Within HSE06+D3, InSiTe3 (P-31m) (+1.6% biaxial strain in the (0001) plane) is found to have a softest optical mode frequency at q = 0 (negative if unstable) of 32.14 cm^-1.

HgMg3Te4 (P-43m) (at 2 GPa) was studied in DFT-r2SCAN, where its softest optical mode frequency at q = 0 (negative if unstable) equals 26.96 cm^-1, its lattice thermal conductivity at 300 K, averaged over x, y and z equals 1.988 W m⁻¹ K⁻¹ and its isotopically pure lattice thermal conductivity κ_pure at 300 K, averaged over x, y and z equals 2.020 W m⁻¹ K⁻¹.

Within rVV10, In2Gd2Se5S (Cm) is found to have a softest optical mode frequency at q = 0 (negative if unstable) of 28.27 cm^-1.

Within MACE-MPA-0 (machine-learned potential), CaLaPd (I4mm) is found to have a softest optical mode frequency at q = 0 (negative if unstable) of 62.74 cm^-1.

Within DFT-PBEsol, Pb3As4 (P-43m) is found to have a softest optical mode frequency at q = 0 (negative if unstable) of 38.45 cm^-1.

Within DFT-r2SCAN, Cu4TiAgPt4 (Pmmm) (at 20 GPa) is found to have a softest optical mode frequency at q = 0 (negative if unstable) of 50.48 cm^-1.

PtTiSSe3 (Pm) (+1.5% biaxial strain in the (100) plane) was studied in r²SCAN+D3(BJ), where its softest optical mode frequency at q = 0 (negative if unstable) equals 87.74 cm^-1.

KSrRhH6 (F-43m) (+3% biaxial strain in the (110) plane, other dimensions held) was studied in r²SCAN+D3(BJ)-ATM, where its softest optical mode frequency at q = 0 (negative if unstable) equals 107.1 cm^-1, its average ε∞ equals 3.329 and its n∞ (orientational average) equals 1.825.

CuSiO3 (Pmma) (+3% uniaxial strain along [010], other dimensions held) was studied in rVV10 (remark: not the ground state), where its softest optical mode frequency at q = 0 (negative if unstable) equals 39.15 cm^-1.

NaRbBr2 (R-3m) was studied in DFT (LDA), where its softest optical mode frequency at q = 0 (negative if unstable) equals 77.99 cm^-1, its average ε∞ equals 2.926, its n∞ (orientational average) equals 1.711 and its optical anisotropy Δn (ne − no) equals 0.017.

Within PET-MAD-S 1.6 (machine-learned potential), ZnPd8 (I4/mmm) is found to have a softest optical mode frequency at q = 0 (negative if unstable) of 107.8 cm^-1.

Within DFT-PBEsol, InN (-1.6% uniaxial strain along [11-20]) is found to have a softest optical mode frequency at q = 0 (negative if unstable) of 81.63 cm^-1.